Computed values

| crystal | space group | case | theory | result |
|---|---|---|---|---|
| Li2ZnTi3O8 | P213 | -1.6% biaxial strain in the (001) plane | DFT-PBEsol | volume 10 Å³/atom |
| MnCoNi6 | Pmm2 | -0.75% axial strain in the [001] direction | DFT-PBEsol | density of states within about 0.2 eV of the Fermi level 1.210 states/eV per atom; spin polarisation near the Fermi level -53.97 %; largest spin moment on one atom 3.005 μB; energy relative to the unstrained cell 0.538 meV/atom; uniaxial stress, positive in tension -1.965 GPa |